DFT results

At the r2SCAN+U level, CoGaLa2O6 [R-3] shows a ⟨V_Bader⟩(La) of 16.9 Å³, a ⟨V_Bader⟩(Co) of 7.0 Å³, a ⟨V_Bader⟩(Ga) of 6.5 Å³ and a ⟨V_Bader⟩(O) of 11.0 Å³.
According to r²SCAN, Hf5N5O2 [Cm] has a ⟨V_Bader⟩(Hf) of 10.5 Å³, a ⟨V_Bader⟩(O) of 11.7 Å³ and a ⟨V_Bader⟩(N) of 12.7 Å³.
At the r²SCAN level, Y3Au4Sn4 [Immm] shows a ⟨V_Bader⟩(Y) of 17.1 Å³, a ⟨V_Bader⟩(Au) of 25.0 Å³ and a ⟨V_Bader⟩(Sn) of 25.6 Å³.
At the r²SCAN level, C15 Al2Ca [Fd-3m] shows a ⟨V_Bader⟩(Ca) of 14.6 Å³ and a ⟨V_Bader⟩(Al) of 24.5 Å³.